amorphous In-Ga-Zn oxide (In:Ga:Zn = 2:1:1), hydroxyl's O at interstitial H (charge -1; with two electrons trapped on metals) / DFT (r2SCAN) (remark: such values missed their lab check; a learned potential made the glass; most sites may ionize in a larger cell; some sites aren't minima in HSE06; most sites include a lasting rearrangement of the glass; most sites are probably less stable than at charge +1) / ¹⁷O NQCC magnitude abs(C_Q), averaged over the 4 sites where it is bonded to 1 In, 1 Ga and 1 Zn: 5.65 MHz / average magnitude of C_Q = e²qQ/h for ¹⁷O over the 4 sites with a bonding environment of 1 In and 2 Zn: 4.53 MHz
one H₂S molecule on isolated monolayer h-BN perforated by a ten-atom, two-ring pore with 8 edge atoms each passivated by one H, the relaxed defect's two sides differ, and one is called the upper / transition-state theory on rev-vdW-DF2 on r2SCAN+rVV10 geometries (remark: not checked against measurements; rough, by a factor of ten or more; no tunnelling) / log10 of the permeation rate per pore in s⁻¹ from the gas at 1 bar and 25 °C: 1.2 / log10 of the permeation rate per pore in s⁻¹ from the gas at 1 bar and 400 °C: 3.7